Relaxed structures from a DFT study of the gas-phase addition WO2Cl2 + HF → WO(OH)Cl2F

They can include metastable forms and fragments. Learned potentials proposed many of the starting structures.

A free molecule (2 Cl, 1 F, 1 H, 2 O and 1 W atoms, singlet), relaxed in ωB97X-D3(BJ):
7
pbc="F F F"
W 0.368 0.119 0.088
Cl 0.624 -0.371 -2.141
Cl -0.844 1.472 1.494
F 1.27 1.69 -0.344
O -1.024 -1.112 0.151
H -1.915 -1.098 -0.216
O 1.521 -0.7 0.969
